Calculated properties

At the HSE06 on r2SCAN geometries level, an In atom (neighbours O at 2.07, 2.09, 2.18, 2.23 and 2.59 Å; H at 1.83 Å; nearest metal Ga at 3.11 Å; 1.83 Å from the defect) at interstitial H (charge -1; as H on metal; nearest metals In at 1.8 Å, Zn at 2.0 Å, In at 2.2 Å, In at 2.7 Å and Zn at 2.8 Å) in InGaZnO₄ in the amorphous state (remark: such values missed their lab check, which had only other elements; a learned potential made the glass; usually not the lowest form at this charge; the sign means little, as η is near 1) shows a C_Q(¹¹⁵In) of 297 MHz and an EFG asymmetry parameter η of 0.90.